At the DFT (r2SCAN) level, disodium ditungstate (I4/mmm) shows a mass density of 6.09 g/cm³, a decomposition energy (negative if stable) of 154 meV/atom and an E_coh of 5.64 eV/atom.
At the r2SCAN+rVV10 level, AgBiOI2 (P4/nmm) shows a mass density of 7.28 g/cm³, a decomposition energy (negative if stable) of 22 meV/atom and an E_coh of 3.04 eV/atom.
According to DFT (r2SCAN), rubidium metatitanate (Cmcm) (nonmagnetic calculation) has a mass density of 3.53 g/cm³ and an E_coh of 5.05 eV/atom.
At the vdW-DF-cx level, palladium(IV) oxide (P-3m1) shows a mass density of 6.68 g/cm³ and a decomposition energy (negative if stable) of 12 meV/atom. Experimentally, PdO2 (rutile, P42/mnm) has a density of 7.44 g/cm³ (powder, pycnometric).
At the DFT (r2SCAN) level, Sr2Cu8Ga9 (R-3m) shows a mass density of 7.17 g/cm³, an E_coh of 3.36 eV/atom and a density of states at the Fermi level of 0.31 per eV per atom.
At the DFT (r2SCAN) level, natrochalcite (NaCu2H3S2O10) shows a mass density of 3.52 g/cm³, a decomposition energy (negative if stable) of -7 meV/atom and an E_coh of 4.12 eV/atom. In experiments on it, the density is 3.48 g/cm³ (natrochalcite).
At the DFT (r2SCAN) level, KLiCd2BiSb (Amm2) shows a mass density of 5.55 g/cm³ and an E_coh of 1.96 eV/atom.
According to DFT (r2SCAN), Co2Ga2Ge (P-4c2) has a mass density of 8.13 g/cm³, a decomposition energy (negative if stable) of 112 meV/atom, an E_coh of 3.85 eV/atom and a density of states at the Fermi level of 0.10 per eV per atom.